First-principles data

transition-state theory on HSE06-D3(BJ)//r²SCAN+rVV10 predicts that the reaction SiH3Cl(g) → SiH3* + Cl* (dissociative adsorption) at two bonded surface atoms (bare Si and bare Si) on H-covered Si(110) surface, apart from the reacting sites (cell cross-section 1.25 nm² parallel to the surface) (remark: r2SCAN+rVV10 missed its lab check on barriers) has a log₁₀ of the rate of crossing the barrier from the gas, per free site, in s⁻¹, at p = 1 Torr and T = 400 °C of 4.0, a log₁₀ of the rate of crossing the barrier from the gas, per free site, in s⁻¹, at p = 1 Torr and T = 600 °C of 3.5, a log₁₀ of the rate of crossing the barrier from the gas, per free site, in s⁻¹, at p = 1 Torr and T = 800 °C of 3.3, a log₁₀ of the rate of crossing the barrier from the gas, per free site, in s⁻¹, at p = 1 Torr and T = 1000 °C of 3.1, a log₁₀ of the first-order rate constant for reaction from the adsorbed state, in s⁻¹, at 400 °C of 11.0 and a log₁₀ of the first-order rate constant for reaction from the adsorbed state, in s⁻¹, at 600 °C of 11.2.